At the DFT-r2SCAN level, intermetallic Au$_{2}$Cd$_{3}$ (space group P-3m1) shows a mass per unit volume of 11.45 g cm⁻³, a decomposition energy (negative if stable) of -8 meV atom⁻¹, a cohesive energy (E$_{coh}$) of 2.23 eV atom⁻¹ and a D(E$_{F}$) of 0.33 per eV per atom. According to DFT-r2SCAN, ZrAl2 (space group Fd-3m) has a mass per unit volume of 4.57 g cm⁻³, a decomposition energy (negative if stable) of -53 meV atom⁻¹, a cohesive energy (E$_{coh}$) of 4.90 eV atom⁻¹ and a D(E$_{F}$) of 0.21 per eV per atom. Measurements on ZrAl2 (P63/mmc) find a density of 4.561 g/cm³ (X-ray density). According to r2SCAN+rVV10, MgZnS2 (space group Pna21) has a mass per unit volume of 3.05 g cm⁻³, a decomposition energy (negative if stable) of 38 meV atom⁻¹ and a cohesive energy (E$_{coh}$) of 3.71 eV atom⁻¹. At the DFT-r2SCAN level, potassium holmium copper selenide (KHo$_{2}$CuSe$_{4}$) (space group Cmcm) shows a mass per unit volume of 6.16 g cm⁻³ and a decomposition energy (negative if stable) of -13 meV atom⁻¹. According to r2SCAN+U+rVV10, α-Cu3V2O8 (space group P-1) has a mass per unit volume of 4.59 g cm⁻³ and a decomposition energy (negative if stable) of 11 meV atom⁻¹. When it is measured, the density is 4.5 g/cm³ (mcbirneyite, calculated from X-ray cell). At the r2SCAN+rVV10 level, Ba2MnTe3 (space group Pnma) shows a mass per unit volume of 5.43 g cm⁻³, a decomposition energy (negative if stable) of -19 meV atom⁻¹ and a cohesive energy (E$_{coh}$) of 4.19 eV atom⁻¹. According to r2SCAN+rVV10, lutetium cadmium sulfide (Lu$_{2}$CdS$_{4}$) (space group Fd-3m) has a mass per unit volume of 5.87 g cm⁻³, a decomposition energy (negative if stable) of -24 meV atom⁻¹ and a cohesive energy (E$_{coh}$) of 5.18 eV atom⁻¹. Experiment gives Lu2CdS4 (Fd-3m) a density of 5.85 g/cm³ (spinel). According to DFT-r2SCAN, LiInO$_{2}$ (lithium indium oxide) (space group R-3m) has a mass per unit volume of 5.86 g cm⁻³, a decomposition energy (negative if stable) of 18 meV atom⁻¹ and a cohesive energy (E$_{coh}$) of 4.35 eV atom⁻¹. At the DFT-r2SCAN level, intermetallic Ca$_{2}$LaAg$_{3}$ (space group Cmmm) shows a mass per unit volume of 5.82 g cm⁻³, a decomposition energy (negative if stable) of 24 meV atom⁻¹, a cohesive energy (E$_{coh}$) of 3.07 eV atom⁻¹ and a D(E$_{F}$) of 0.67 per eV per atom. At the r2SCAN+rVV10 level, Cd$_{2}$ZnTe$_{2}$Se (space group Cc) shows a mass per unit volume of 5.75 g cm⁻³, a decomposition energy (negative if stable) of 37 meV atom⁻¹ and a cohesive energy (E$_{coh}$) of 2.59 eV atom⁻¹. According to DFT-r2SCAN, La3NbO7 (space group Pnma) has a mass per unit volume of 6.20 g cm⁻³, a decomposition energy (negative if stable) of -36 meV atom⁻¹ and a cohesive energy (E$_{coh}$) of 7.04 eV atom⁻¹. According to DFT-r2SCAN, Mg$_{32}$Rh$_{31}$Si$_{32}$P (space group Cm) has a mass per unit volume of 5.51 g cm⁻³, a decomposition energy (negative if stable) of 19 meV atom⁻¹, a cohesive energy (E$_{coh}$) of 4.64 eV atom⁻¹ and a D(E$_{F}$) of 0.35 per eV per atom.